First-principles data

* tetragonal MgNbO6Ta in No. 113: optB86b-vdW theoretical min. direct gap 2.440 eV
* rhombohedral LiNaNbS6Sb in No. 146, +3% [0001] uniaxial strain: HSE06@PBE theoretical min. direct gap 1.353 eV